DFT results

Crystal	Space group	Case	Method	Result
HgCuO	Cmme	-	WC	N(E) within ~0.2 eV of EF 0.372 states/eV per atom
Ba2 La1 O6 Ta1	P4/mmm, #123	-	DFT-LDA	calculated band gap Eg 0.00 eV
Ga5InN6	Cm	-	GFN1-xTB (tight binding)	average volume per atom 13.6 Å³/atom
Al1 Br2 P2 Sb1	P2/m, #10	at 2 GPa	LAK	N(E) within ~0.2 eV of EF 0.193 states/eV per atom